Relaxed structures from a DFT study of interstitial Ta in Al4Sb3As (P-43m)

They can include metastable forms and reference structures, such as a clean host or a free molecule. Learned potentials proposed many of the starting structures, and made any amorphous part.

A periodic cell (Al24As6Sb18Ta, charge +1, net moment 4 μB), relaxed in HSE06:
49
Lattice="-6.0351 -6.0351 6.0351 -6.0351 6.0351 6.0351 -6.0351 0 -12.0703" pbc="T T T"
Sb -9.04 -0.009 -9.04
Al -7.483 1.469 -7.491
As -5.988 0.07 -6.088
Sb -9.093 -3.008 -6.011
Sb -9.042 3.016 -6.017
Al -10.727 -4.669 -4.676
Al -7.403 -1.388 -4.675
Al -10.634 1.442 -4.592
Al -4.577 1.476 -4.601
Sb -12.047 -3.008 -3.03
Ta -9.049 -3.015 -3.018
Sb -6.055 -3.003 -3.005
Sb -15.066 -0.006 -2.995
Sb -9.053 -0.027 -3.015
Sb -3.037 -0.005 -3.038
Sb -12.072 3.02 -3.013
Al -10.624 4.592 -1.453
Al -10.7 -1.394 -1.356
Al -4.6 -1.417 -1.429
Al -7.469 1.443 -1.438
Al -13.526 1.475 -1.43
Sb -9.008 -3.01 -0.021
As -6.019 0.027 0.01
Sb -9.059 3.016 -0.012
As -12.116 0.071 0.058
Al -7.445 -1.418 1.449
Al -13.513 -1.443 1.459
Al -10.62 1.468 1.461
Al -4.564 1.451 1.464
Al -7.492 4.547 1.474
Sb -12.066 -3.016 3.018
Sb -6.035 -3.028 3.02
Sb -15.087 0.034 3.019
Sb -9.06 -0.01 3.009
Sb -6.035 2.99 3.02
Al -7.499 -4.607 4.567
Al -10.579 -1.49 4.596
Al -4.622 -1.418 4.589
Al -7.504 1.452 4.577
Al -4.574 4.545 4.564
Al -13.41 1.368 4.678
As -6.048 0.026 6.029
Sb -9.09 3.002 6.023
As -6.093 5.94 5.969
Sb -9.015 -3.035 6.054
As -12.008 -0.095 6.103
Al -7.467 -1.418 7.468
Al -10.604 1.429 7.509
Al -7.521 4.546 7.479

A periodic cell (Al24As6Sb18Ta, charge +1, net moment 2 μB), relaxed in HSE06:
49
Lattice="-6.0351 -6.0351 6.0351 -6.0351 6.0351 6.0351 -6.0351 0 -12.0703" pbc="T T T"
Sb -9.055 -0.001 -9.039
Al -7.491 1.429 -7.46
Sb -9.076 -3.045 -6.038
As -6.036 -0.018 -6.031
Sb -9.054 3.021 -6.036
Al -10.687 -4.641 -4.644
Al -13.499 -1.434 -4.593
Al -7.497 -1.398 -4.584
Al -4.6 1.431 -4.58
Al -10.652 1.467 -4.612
Sb -12.07 -3.044 -3.016
Ta -9.048 -2.998 -3.019
Sb -15.072 -0.002 -3.019
Sb -3.03 -0.003 -3.014
Sb -9.049 0.083 -3.018
Sb -12.084 3.023 -3.02
Al -10.602 -1.401 -1.449
Al -4.603 -1.433 -1.437
Al -13.503 1.432 -1.45
Al -7.451 1.467 -1.418
Al -10.627 4.576 -1.448
Sb -9.027 -3.044 0.007
As -12.067 -0.019 0
As -6.024 0.013 0.012
Sb -9.052 3.022 0.004
Al -7.461 -1.433 1.444
Al -10.612 1.429 1.431
Al -13.51 -1.462 1.453
Al -1.478 -1.462 1.457
Al -4.572 1.459 1.463
Al -7.496 4.576 1.467
Sb -12.052 -3.013 3.026
Sb -6.034 -3.018 3.02
Sb -15.086 0.022 3.019
Sb -9.046 -0.001 3.008
Sb -12.067 2.993 3.02
Sb -6.034 3.016 3.019
Al -7.497 -4.578 4.576
Al -10.588 -1.461 4.584
Al -4.606 -1.432 4.596
Al -13.452 1.395 4.649
Al -7.494 1.46 4.577
As -6.045 0.012 6.029
Sb -9.069 3.017 6.025
As -6.067 5.996 6.006
Sb -9.034 -3.018 6.05
As -12.036 -0.038 6.068
Al -10.607 1.458 7.499
Al -10.607 -1.458 10.606

A periodic cell (Al24As6Sb18Ta, charge -1, net moment 2 μB), relaxed in HSE06:
49
Lattice="-6.0351 -6.0351 6.0351 -6.0351 6.0351 6.0351 -6.0351 0 -12.0703" pbc="T T T"
Sb -9.05 0 -9.052
Al -7.469 1.439 -7.485
Sb -9.086 -3.017 -6.023
As -6.033 0.004 -6.044
Sb -9.041 3.006 -6.04
Al -10.651 -4.636 -4.6
Al -13.497 -1.419 -4.579
Al -7.472 -1.42 -4.603
Al -10.637 1.456 -4.591
Al -4.579 1.452 -4.615
Sb -12.062 -3.021 -3.019
Ta -9.046 -3.015 -3.022
Sb -6.039 -3.014 -3.015
Sb -15.084 0.014 -3.016
Sb -9.052 0.016 -3.016
Sb -3.018 0.016 -3.02
Sb -12.094 3.011 -3.006
Al -16.637 -1.464 -1.461
Al -4.603 -1.414 -1.452
Al -10.63 -1.425 -1.43
Al -13.525 1.448 -1.414
Al -7.466 1.455 -1.44
Al -10.633 4.574 -1.442
Sb -9.016 -3.019 -0.012
As -12.072 0.004 0.016
As -6.02 0.026 0.01
Sb -9.063 3.005 0.008
Al -13.504 -1.464 1.449
Al -7.462 -1.423 1.444
Al -10.635 1.439 1.457
Al -4.571 1.463 1.457
Al -7.5 4.569 1.464
Sb -12.043 -3.023 3.016
Sb -6.033 -3.018 3.022
Sb -15.086 -0.023 3.018
Sb -9.051 -0.001 3.019
Sb -6.034 3.015 3.022
Al -7.475 -4.598 4.589
Al -10.593 -1.467 4.597
Al -4.604 -1.418 4.595
Al -13.485 1.399 4.601
Al -7.499 1.465 4.584
Sb -9.017 -3.018 6.048
As -6.049 0.026 6.03
Sb -9.09 3.021 6.026
As -6.042 5.983 6.019
As -12.061 -0.05 6.055
Al -10.628 1.438 7.488
Al -7.506 4.565 7.481

A periodic cell (Al24As6Sb18Ta, charge -1), relaxed in HSE06:
49
Lattice="-6.0351 -6.0351 6.0351 -6.0351 6.0351 6.0351 -6.0351 0 -12.0703" pbc="T T T"
Al -7.484 -1.455 -10.602
Sb -9.058 0.002 -9.044
Al -7.482 1.429 -7.455
Sb -9.066 -3.031 -6.083
As -12.06 -6.03 -6.013
As -6.06 -0.038 -6.007
Sb -9.054 3.011 -6.03
Al -10.622 -4.565 -4.584
Al -7.491 -1.492 -4.591
Al -13.502 -1.44 -4.589
Al -10.628 1.444 -4.587
Al -4.601 1.438 -4.594
Sb -12.113 -3.033 -3.009
Ta -9.046 -3.009 -3.021
Sb -9.05 0.011 -3.017
Sb -3.017 0.007 -3.008
Sb -12.072 3.009 -3.014
Sb -6.025 3.009 -3.015
Al -10.609 -1.491 -1.442
Al -16.64 -1.441 -1.438
Al -4.599 -1.437 -1.437
Al -13.5 1.439 -1.437
Al -7.472 1.445 -1.444
Al -10.634 4.58 -1.439
Sb -9.035 -3.034 0.046
As -12.049 -0.04 -0.019
As -6.024 0.021 0.017
Sb -9.053 3.008 -0.003
Al -13.507 -1.459 1.449
Al -7.468 -1.444 1.442
Al -10.622 1.428 1.425
Al -7.5 4.591 1.44
Al -4.568 1.472 1.455
Sb -6.033 -3.007 3.02
Sb -15.088 -0.028 3.02
Sb -9.045 0.002 3.015
Sb -12.019 3.008 3.01
Sb -6.034 3.037 3.019
Al -7.471 -4.578 4.586
Al -10.618 -1.452 4.575
Al -4.602 -1.44 4.597
Al -13.513 1.471 4.584
Al -7.498 1.471 4.585
Sb -9.04 -3.003 6.025
As -12.081 0.006 6.017
As -6.046 0.02 6.027
Sb -9.061 3.03 6.049
Al -10.631 1.458 7.487
Sb -9.05 0.008 9.046

A periodic cell (Al24As6Sb18Ta, net moment 3 μB), relaxed in HSE06:
49
Lattice="-6.0351 -6.0351 6.0351 -6.0351 6.0351 6.0351 -6.0351 0 -12.0703" pbc="T T T"
Sb -9.043 -0.002 -9.053
Al -7.478 1.451 -7.484
Sb -9.079 -3.029 -6.043
As -6.028 0.026 -6.048
Sb -9.038 3.022 -6.038
Al -10.692 -4.645 -4.667
Al -13.491 -1.429 -4.595
Al -7.481 -1.405 -4.612
Al -10.634 1.464 -4.609
Al -4.596 1.457 -4.591
Sb -12.056 -3.03 -3.026
Ta -9.047 -3.002 -3.02
Sb -6.042 -3.025 -3.008
Sb -15.059 -0.004 -3.011
Sb -3.042 -0.006 -3.022
Sb -9.052 0.058 -3.015
Sb -12.071 3.024 -3.017
Al -10.622 -1.41 -1.42
Al -4.609 -1.428 -1.435
Al -13.506 1.456 -1.438
Al -7.468 1.463 -1.421
Al -10.624 4.598 -1.449
Sb -9.023 -3.031 0.008
As -12.076 0.026 0.021
As -6.025 0.019 0.016
Sb -9.065 3.023 0.005
Al -13.515 -1.439 1.454
Al -7.465 -1.424 1.455
Al -10.625 1.451 1.454
Al -4.567 1.456 1.46
Al -7.5 4.559 1.482
Sb -12.066 -3.01 3.024
Sb -6.036 -3.023 3.021
Sb -15.086 0.036 3.019
Sb -9.059 -0.005 3.021
Sb -6.035 3 3.022
Al -7.493 -4.611 4.568
Al -10.584 -1.483 4.599
Al -4.602 -1.423 4.583
Al -7.503 1.455 4.582
Al -4.567 4.56 4.556
Al -13.444 1.391 4.668
Sb -9.01 -3.031 6.047
As -6.042 0.02 6.023
Sb -9.092 3.005 6.03
As -6.072 5.954 5.981
As -12.03 -0.08 6.091
Al -10.611 1.426 7.508
Al -7.516 4.554 7.478

A periodic cell (Al24As6Sb18Ta, net moment 1 μB), relaxed in HSE06 with forces of up to 0.13 eV/Å left:
49
Lattice="-6.0351 -6.0351 6.0351 -6.0351 6.0351 6.0351 -6.0351 0 -12.0703" pbc="T T T"
Al -7.482 1.415 -7.475
Sb -9.068 -3.031 -6.044
As -6.048 -0.029 -6.024
Sb -9.038 3.015 -6.046
Al -10.629 -4.634 -4.591
Al -13.497 -1.426 -4.585
Al -7.505 -1.407 -4.571
Al -4.595 1.423 -4.591
Al -10.637 1.468 -4.601
Sb -12.081 -3.034 -3.018
Ta -9.047 -3.004 -3.02
Sb -3.013 0.007 -3.01
Sb -9.049 0.066 -3.017
Sb -12.09 3.017 -3.012
Al -10.595 -1.41 -1.463
Al -16.638 -1.453 -1.45
Al -4.605 -1.422 -1.445
Al -13.507 1.424 -1.44
Al -7.465 1.468 -1.43
Al -10.633 4.575 -1.444
Sb -9.034 -3.033 0.012
As -12.057 -0.031 -0.007
As -6.033 0.018 0.013
Sb -9.067 3.012 0.015
Al -7.474 -1.433 1.449
Al -10.624 1.416 1.446
Al -13.504 -1.462 1.45
Al -4.575 1.466 1.452
Al -7.501 4.58 1.453
Sb -12.044 -3.019 3.017
Sb -6.032 -3.016 3.02
Sb -15.086 -0.048 3.018
Sb -9.045 0 3.028
Sb -3.022 -0.002 3.011
Sb -12.058 3.005 3.023
Sb -6.033 3.025 3.019
Al -7.479 -4.581 4.585
Al -10.606 -1.458 4.587
Al -4.595 -1.43 4.592
Al -13.509 1.4 4.595
Al -7.491 1.466 4.588
Sb -9.029 -3.011 6.043
As -12.068 -0.013 6.041
As -6.037 0.017 6.029
Sb -9.076 3.024 6.029
As -6.035 6.022 6.035
Al -10.622 1.454 7.489
Al -7.495 4.574 7.487
Sb -9.053 0.007 9.048

A periodic cell (Al24As6Sb18Ta, charge +3, net moment 2 μB), relaxed in DD-RSH-CAM:
49
Lattice="-6.0351 -6.0351 6.0351 -6.0351 6.0351 6.0351 -6.0351 0 -12.0703" pbc="T T T"
Al -7.517 1.44 -7.485
As -6.001 0.039 -6.091
Sb -9.099 -3.008 -6.026
Sb -9.065 3.027 -6.04
Al -10.716 -4.699 -4.654
Al -7.449 -1.331 -4.666
Al -10.673 1.459 -4.631
Al -4.598 1.45 -4.586
Sb -12.062 -3.001 -3.023
Ta -9.052 -3.015 -3.035
Sb -6.066 -3.003 -3.028
Sb -9.064 0.036 -3.026
Sb -3.03 0.012 -3.045
Sb -12.097 3.029 -3.037
Al -13.529 1.446 -1.47
Al -10.651 4.555 -1.455
Al -4.605 -1.38 -1.443
Al -10.685 -1.334 -1.397
Al -7.455 1.46 -1.42
Sb -9.033 -3.006 -0.035
As -12.125 0.041 0.036
As -6.022 0.04 0.008
Sb -9.065 3.029 -0.012
Al -13.511 -1.48 1.433
Al -1.497 -1.462 1.425
Al -7.45 -1.39 1.439
Al -10.609 1.439 1.435
Al -4.579 1.477 1.468
Al -7.5 4.578 1.455
Sb -12.068 -3.008 3.017
Sb -6.047 -3.01 3.006
Sb -15.096 -0.012 3.006
Sb -9.069 -0.005 3.004
Sb -3.019 -0.002 3.01
Sb -6.047 3.025 3.009
Al -7.521 -4.552 4.563
Al -10.594 -1.464 4.587
Al -4.643 -1.387 4.569
Al -13.447 1.328 4.642
Al -7.513 1.476 4.55
Al -4.592 4.579 4.561
As -6.068 0.039 6.008
Sb -9.094 3.028 5.986
As -6.103 5.999 5.971
Sb -9.035 -3.008 6.063
As -12.019 -0.038 6.082
Al -7.485 -1.385 7.455
Al -10.604 1.484 7.49
Sb -9.06 0.008 9.057

A periodic cell (Al24As6Sb18Ta, charge +2, net moment 3 μB), relaxed in DD-RSH-CAM:
49
Lattice="-6.0351 -6.0351 6.0351 -6.0351 6.0351 6.0351 -6.0351 0 -12.0703" pbc="T T T"
Al -7.515 1.451 -7.48
Sb -9.09 -3.009 -6.05
As -6.019 0.036 -6.076
Sb -9.068 3.027 -6.032
Al -10.713 -4.647 -4.662
Al -7.441 -1.386 -4.663
Al -10.663 1.452 -4.62
Al -4.606 1.455 -4.587
Sb -12.088 -3.005 -3.029
Ta -9.061 -3.012 -3.031
Sb -6.038 -3.003 -3.028
Sb -9.063 0.014 -3.028
Sb -3.038 0.006 -3.041
Sb -12.084 3.029 -3.033
Al -13.521 1.455 -1.469
Al -10.644 4.579 -1.456
Al -10.684 -1.388 -1.394
Al -4.601 -1.401 -1.435
Al -7.464 1.452 -1.435
Sb -9.037 -3.008 -0.006
As -12.109 0.035 0.02
As -6.027 0.033 0.006
Sb -9.06 3.028 -0.023
Al -13.518 -1.457 1.436
Al -1.486 -1.457 1.439
Al -7.455 -1.404 1.442
Al -10.612 1.451 1.425
Al -7.501 4.581 1.448
Al -4.581 1.477 1.459
Sb -12.078 -3.007 3.013
Sb -6.046 -3.01 3.007
Sb -15.099 0.009 3.007
Sb -9.068 0.005 3
Sb -3.024 0.005 3.015
Sb -6.046 3.028 3.007
Al -7.516 -4.564 4.56
Al -10.605 -1.457 4.576
Al -4.637 -1.403 4.572
Al -13.45 1.389 4.642
Al -7.511 1.477 4.557
Al -4.59 4.582 4.566
Sb -9.045 -3.007 6.041
As -6.066 0.033 6.009
Sb -9.082 3.028 6.009
As -6.092 6.005 5.984
As -12.035 -0.03 6.064
Al -7.489 -1.403 7.451
Al -10.611 1.471 7.49
Sb -9.054 0.007 9.054

A periodic cell (Al24As6Sb18Ta, charge -3), relaxed in DD-RSH-CAM:
49
Lattice="-6.0351 -6.0351 6.0351 -6.0351 6.0351 6.0351 -6.0351 0 -12.0703" pbc="T T T"
Sb -9.052 0.01 -9.043
Al -7.461 1.45 -7.474
Sb -9.081 -3.014 -6.065
As -6.059 -0.008 -6.023
Sb -9.043 3.009 -6.035
As -12.051 5.989 -6.038
Al -10.644 -4.554 -4.604
Al -7.482 -1.486 -4.594
Al -10.629 1.45 -4.584
Al -4.598 1.462 -4.617
Sb -12.094 -3.02 -3.026
Ta -9.048 -2.999 -3.023
Sb -15.068 0.012 -3.015
Sb -9.053 0.016 -3.015
Sb -3.035 0.008 -3.014
Sb -12.079 3.02 -3.011
Al -16.637 -1.459 -1.461
Al -10.62 -1.5 -1.442
Al -4.594 -1.437 -1.437
Al -7.472 1.447 -1.447
Al -13.5 1.461 -1.41
Al -10.623 4.602 -1.446
Sb -9.015 -3.023 0.025
As -12.045 -0.013 -0.004
As -6.015 0.017 0.011
Sb -9.058 3.008 0.002
Al -10.643 1.448 1.442
Al -13.51 -1.438 1.453
Al -7.458 -1.431 1.456
Al -4.578 1.455 1.462
Al -7.5 4.574 1.466
Sb -12.053 -3.017 3.02
Sb -6.036 -3.033 3.023
Sb -15.085 0.013 3.015
Sb -9.051 0.008 3.012
Sb -12.042 3.023 3.019
Sb -6.035 3.02 3.025
Al -7.477 -4.633 4.593
Al -10.601 -1.456 4.598
Al -4.611 -1.426 4.582
Al -13.488 1.477 4.597
Al -7.495 1.455 4.583
Sb -9.032 -3.028 6.029
As -12.089 -0.045 6.041
As -6.053 0.018 6.031
Sb -9.078 3.007 6.049
Al -7.477 -1.437 7.478
Al -10.632 1.403 7.487
Al -7.5 4.575 7.481

A periodic cell (Al24As6Sb18Ta, charge +5), relaxed in DD-RSH-CAM:
49
Lattice="-6.0351 -6.0351 6.0351 -6.0351 6.0351 6.0351 -6.0351 0 -12.0703" pbc="T T T"
Al -7.519 1.409 -7.513
Sb -9.082 -3.016 -6.116
As -6.028 0.022 -6.065
Sb -9.089 2.991 -6.107
Al -10.616 1.411 -4.654
Al -10.765 -4.632 -4.641
Al -7.476 -1.365 -4.619
Al -4.576 1.412 -4.582
Sb -3.012 -0.041 -3.069
Sb -12.039 3.032 -3.117
Sb -12.13 -3.047 -3.048
Sb -9.059 0.021 -3.042
Al -13.517 1.43 -1.667
Al -10.492 -1.619 -1.598
Al -7.437 1.41 -1.488
Al -4.448 -1.314 -1.301
Al -10.762 4.436 -1.333
Sb -8.973 3.027 -0.061
Sb -9.037 -3.05 0.024
As -12.094 0.012 -0.022
As -6.056 -0.008 0.007
Al -13.501 -1.651 1.407
Al -7.452 -1.471 1.449
Al -10.428 1.414 1.405
Al -4.587 1.437 1.447
Ta -13.556 1.457 1.462
Al -7.442 4.565 1.451
Sb -6.059 -3.087 3.01
Sb -12.017 -3.043 3.024
Sb -15.109 -0.071 3.018
Sb -9.03 -0.06 3.029
Sb -3.01 -0.039 2.997
Sb -12.002 3.024 3.009
Sb -6.026 2.992 2.997
Al -4.775 -1.321 4.433
Al -7.476 1.452 4.542
Al -4.615 4.567 4.548
Al -7.529 -4.606 4.576
Al -10.598 -1.476 4.593
Al -13.475 1.411 4.685
Sb -9.07 -3.057 6.022
As -12.03 -0.041 6.031
As -6.078 -0.004 6.038
Sb -9.059 2.957 6.014
As -6.067 5.989 5.975
Al -7.517 -1.479 7.429
Al -7.519 4.574 7.432
Al -10.625 1.443 7.471
Sb -9.091 -0.058 9.006

A periodic cell (Al24As6Sb18Ta, charge -2, net moment 1 μB), relaxed in DD-RSH-CAM:
49
Lattice="-6.0351 -6.0351 6.0351 -6.0351 6.0351 6.0351 -6.0351 0 -12.0703" pbc="T T T"
Al -7.49 -1.451 -10.611
Sb -9.056 0.009 -9.044
Al -7.476 1.442 -7.464
Sb -9.067 -3.022 -6.074
As -6.059 -0.018 -6.019
Sb -9.053 3.012 -6.034
As -12.059 6.017 -6.03
Al -10.632 -4.564 -4.593
Al -7.48 -1.492 -4.594
Al -13.511 -1.44 -4.59
Al -10.627 1.444 -4.584
Al -4.603 1.447 -4.6
Sb -12.104 -3.027 -3.016
Ta -9.047 -3.011 -3.021
Sb -15.078 0.008 -3.02
Sb -9.052 0.01 -3.014
Sb -3.026 0.008 -3.012
Sb -12.074 3.015 -3.014
Al -16.643 -1.449 -1.453
Al -10.622 -1.496 -1.438
Al -4.59 -1.438 -1.436
Al -13.499 1.446 -1.431
Al -7.472 1.444 -1.447
Al -10.628 4.59 -1.441
Sb -9.031 -3.028 0.037
As -12.05 -0.02 -0.007
As -6.021 0.015 0.011
Sb -9.051 3.01 -0.001
Al -10.627 1.44 1.434
Al -13.511 -1.449 1.45
Al -7.466 -1.435 1.45
Al -4.575 1.462 1.457
Al -7.498 4.584 1.456
Sb -12.056 -3.019 3.021
Sb -6.035 -3.018 3.02
Sb -15.088 -0.015 3.019
Sb -9.047 0.007 3.015
Sb -12.028 3.017 3.014
Sb -6.034 3.026 3.021
Al -7.479 -4.603 4.586
Al -10.61 -1.449 4.586
Al -4.605 -1.432 4.588
Al -13.501 1.472 4.59
Al -7.493 1.462 4.584
Sb -9.039 -3.016 6.026
As -12.082 -0.017 6.033
As -6.047 0.015 6.031
Sb -9.064 3.019 6.051
Al -10.626 1.432 7.489

A periodic cell (Al24As6Sb18Ta, charge +4, net moment 1 μB), relaxed in DD-RSH-CAM:
49
Lattice="-6.0351 -6.0351 6.0351 -6.0351 6.0351 6.0351 -6.0351 0 -12.0703" pbc="T T T"
Sb -9.05 0.001 -9.051
Al -7.518 1.448 -7.472
As -6.001 0.043 -6.089
Sb -9.106 -3.02 -6.019
Sb -9.064 3.035 -6.028
Al -10.75 -4.702 -4.702
Al -7.455 -1.33 -4.667
Al -10.679 1.461 -4.64
Al -4.612 1.453 -4.58
Sb -12.041 -3.01 -3.031
Ta -9.052 -3.017 -3.037
Sb -6.084 -3.015 -3.02
Sb -15.08 -0.006 -3.013
Sb -9.065 0.033 -3.026
Sb -3.046 -0.003 -3.047
Sb -12.086 3.037 -3.041
Al -13.515 1.449 -1.479
Al -10.647 4.572 -1.46
Al -4.614 -1.385 -1.425
Al -10.674 -1.329 -1.389
Al -7.448 1.461 -1.415
Sb -9.024 -3.013 -0.04
As -12.128 0.044 0.035
As -6.025 0.044 0.011
Sb -9.063 3.035 -0.026
Al -13.515 -1.464 1.441
Al -1.504 -1.466 1.435
Al -7.442 -1.387 1.44
Al -10.607 1.445 1.419
Al -4.578 1.477 1.47
Al -7.508 4.571 1.458
Sb -12.078 -3 3.02
Sb -6.048 -3.013 3.006
Sb -15.098 0.038 3.006
Sb -9.075 -0.003 2.995
Sb -6.048 3.025 3.007
Al -7.516 1.476 4.547
Al -7.53 -4.552 4.558
Al -10.587 -1.47 4.581
Al -4.65 -1.387 4.57
Al -4.585 4.571 4.558
Al -13.416 1.332 4.686
As -6.127 5.973 5.948
As -6.066 0.044 6.002
Sb -9.091 3.025 5.986
Sb -9.035 -3.011 6.066
As -12 -0.063 6.102
Al -7.472 -1.388 7.442
Al -10.598 1.482 7.495

A periodic cell (Al24As6Sb18Ta, charge +1, net moment 4 μB), relaxed in DD-RSH-CAM:
49
Lattice="-6.0351 -6.0351 6.0351 -6.0351 6.0351 6.0351 -6.0351 0 -12.0703" pbc="T T T"
Sb -9.039 -0.01 -9.04
Al -7.483 1.469 -7.491
As -5.988 0.071 -6.088
Sb -9.094 -3.008 -6.011
Sb -9.042 3.015 -6.016
Al -10.728 -4.67 -4.676
Al -7.402 -1.387 -4.677
Al -13.501 -1.417 -4.602
Al -10.635 1.441 -4.592
Al -4.577 1.477 -4.601
Sb -12.047 -3.008 -3.03
Ta -9.049 -3.015 -3.018
Sb -6.055 -3.003 -3.005
Sb -15.066 -0.006 -2.995
Sb -9.053 -0.027 -3.014
Sb -3.038 -0.005 -3.038
Sb -12.071 3.021 -3.014
Al -10.624 4.593 -1.453
Al -10.701 -1.393 -1.354
Al -4.601 -1.416 -1.428
Al -7.468 1.442 -1.438
Al -13.526 1.476 -1.429
Sb -9.008 -3.01 -0.02
As -6.018 0.027 0.01
Sb -9.059 3.016 -0.013
As -12.116 0.072 0.058
Al -7.444 -1.418 1.449
Al -13.513 -1.442 1.458
Al -10.62 1.468 1.461
Al -4.565 1.45 1.464
Al -7.492 4.548 1.473
Sb -12.066 -3.015 3.018
Sb -6.035 -3.029 3.02
Sb -15.087 0.034 3.019
Sb -9.061 -0.01 3.009
Sb -6.035 2.99 3.02
Al -7.498 -4.608 4.568
Al -10.579 -1.49 4.596
Al -4.623 -1.417 4.59
Al -7.504 1.452 4.578
Al -4.574 4.545 4.565
Al -13.408 1.367 4.679
As -6.048 0.026 6.029
Sb -9.091 3.002 6.022
As -6.093 5.938 5.968
Sb -9.014 -3.035 6.055
As -12.007 -0.096 6.103
Al -10.605 1.428 7.508
Al -7.521 4.546 7.478

A periodic cell (Al24As6Sb18Ta, charge +1, net moment 2 μB), relaxed in DD-RSH-CAM:
49
Lattice="-6.0351 -6.0351 6.0351 -6.0351 6.0351 6.0351 -6.0351 0 -12.0703" pbc="T T T"
Sb -9.055 -0.002 -9.039
Al -7.492 1.428 -7.46
Sb -9.075 -3.044 -6.039
As -6.035 -0.016 -6.033
Sb -9.054 3.021 -6.036
Al -10.688 -4.642 -4.644
Al -13.497 -1.433 -4.593
Al -7.495 -1.397 -4.587
Al -4.6 1.431 -4.581
Al -10.653 1.465 -4.612
Sb -12.071 -3.043 -3.015
Ta -9.048 -2.998 -3.019
Sb -15.072 -0.003 -3.019
Sb -3.03 -0.004 -3.014
Sb -9.049 0.081 -3.018
Sb -12.084 3.022 -3.02
Al -10.604 -1.4 -1.446
Al -4.605 -1.432 -1.437
Al -13.503 1.432 -1.449
Al -7.451 1.465 -1.418
Al -10.628 4.577 -1.448
Sb -9.027 -3.044 0.008
As -12.069 -0.018 0.002
As -6.024 0.013 0.012
Sb -9.052 3.021 0.004
Al -7.46 -1.432 1.444
Al -10.612 1.428 1.431
Al -13.51 -1.462 1.453
Al -1.477 -1.462 1.456
Al -4.573 1.459 1.462
Al -7.495 4.577 1.465
Sb -12.052 -3.014 3.026
Sb -6.034 -3.018 3.02
Sb -15.086 0.022 3.019
Sb -9.046 -0.001 3.009
Sb -12.066 2.994 3.019
Sb -6.034 3.017 3.019
Al -7.496 -4.578 4.576
Al -10.589 -1.461 4.585
Al -4.607 -1.432 4.597
Al -13.451 1.394 4.649
Al -7.494 1.46 4.578
As -6.045 0.013 6.028
Sb -9.07 3.018 6.025
As -6.068 5.996 6.006
Sb -9.034 -3.017 6.05
As -12.035 -0.038 6.068
Al -10.607 1.458 7.499
Al -10.608 -1.457 10.607

A periodic cell (Al24As6Sb18Ta, charge -1, net moment 2 μB), relaxed in DD-RSH-CAM:
49
Lattice="-6.0351 -6.0351 6.0351 -6.0351 6.0351 6.0351 -6.0351 0 -12.0703" pbc="T T T"
Sb -9.05 0 -9.052
Al -7.468 1.439 -7.485
Sb -9.086 -3.017 -6.023
As -6.033 0.004 -6.044
Sb -9.041 3.006 -6.04
Al -10.652 -4.637 -4.6
Al -13.496 -1.419 -4.58
Al -7.472 -1.419 -4.604
Al -10.638 1.455 -4.591
Al -4.58 1.452 -4.616
Sb -12.062 -3.021 -3.019
Ta -9.046 -3.015 -3.022
Sb -6.039 -3.014 -3.015
Sb -15.084 0.014 -3.016
Sb -9.052 0.016 -3.016
Sb -3.018 0.016 -3.021
Sb -12.094 3.011 -3.006
Al -16.637 -1.463 -1.46
Al -4.604 -1.413 -1.451
Al -10.631 -1.424 -1.429
Al -13.525 1.447 -1.413
Al -7.465 1.454 -1.439
Al -10.634 4.575 -1.442
Sb -9.016 -3.019 -0.012
As -12.072 0.004 0.016
As -6.02 0.026 0.01
Sb -9.063 3.005 0.008
Al -13.503 -1.463 1.448
Al -7.461 -1.422 1.443
Al -10.636 1.438 1.457
Al -4.572 1.462 1.457
Al -7.499 4.569 1.463
Sb -12.043 -3.023 3.016
Sb -6.033 -3.018 3.022
Sb -15.086 -0.023 3.018
Sb -9.051 -0.001 3.019
Sb -6.034 3.015 3.022
Al -7.474 -4.599 4.59
Al -10.594 -1.466 4.598
Al -4.605 -1.417 4.596
Al -13.484 1.398 4.602
Al -7.498 1.464 4.585
Sb -9.017 -3.018 6.048
As -6.049 0.026 6.03
Sb -9.09 3.021 6.026
As -6.042 5.983 6.019
As -12.061 -0.05 6.055
Al -10.629 1.438 7.487
Al -7.505 4.565 7.48

A periodic cell (Al24As6Sb18Ta, charge -1), relaxed in DD-RSH-CAM:
49
Lattice="-6.0351 -6.0351 6.0351 -6.0351 6.0351 6.0351 -6.0351 0 -12.0703" pbc="T T T"
Al -7.484 -1.456 -10.603
Sb -9.058 0.002 -9.044
Al -7.482 1.429 -7.454
Sb -9.067 -3.031 -6.082
As -12.062 -6.032 -6.015
As -6.058 -0.036 -6.009
Sb -9.054 3.01 -6.029
Al -10.626 -4.567 -4.588
Al -7.488 -1.49 -4.594
Al -13.501 -1.439 -4.589
Al -10.63 1.443 -4.588
Al -4.602 1.439 -4.595
Sb -12.112 -3.032 -3.009
Ta -9.046 -3.009 -3.021
Sb -9.05 0.009 -3.017
Sb -3.018 0.008 -3.008
Sb -12.071 3.009 -3.014
Sb -6.025 3.009 -3.014
Al -10.612 -1.489 -1.438
Al -16.639 -1.442 -1.438
Al -4.599 -1.436 -1.437
Al -13.5 1.44 -1.436
Al -7.471 1.444 -1.443
Al -10.634 4.58 -1.439
Sb -9.034 -3.034 0.045
As -12.051 -0.038 -0.017
As -6.024 0.021 0.017
Sb -9.053 3.008 -0.005
Al -13.507 -1.458 1.45
Al -7.467 -1.443 1.442
Al -10.622 1.429 1.425
Al -7.5 4.59 1.44
Al -4.568 1.471 1.454
Sb -6.033 -3.007 3.02
Sb -15.088 -0.025 3.02
Sb -9.046 0.002 3.014
Sb -12.021 3.008 3.01
Sb -6.034 3.036 3.019
Al -7.471 -4.578 4.586
Al -10.618 -1.453 4.576
Al -4.603 -1.44 4.598
Al -13.509 1.468 4.587
Al -7.498 1.47 4.585
Sb -9.039 -3.004 6.026
As -12.08 0.004 6.019
As -6.046 0.02 6.027
Sb -9.062 3.03 6.048
Al -10.632 1.458 7.487
Sb -9.049 0.009 9.046
